Simulation summary

According to r2SCAN+U+rVV10, MgCoWCl₇ (C2/m, monoclinic) has a calculated minimum direct band gap of 2.31 eV.
According to HSEsol, ScAlN2 (I41/amd) has a calculated minimum direct band gap of 2.09 eV, a volumetric mass density of 4.26 g/cm3 and an energy above the convex hull of competing phases of 192 meV atom⁻¹.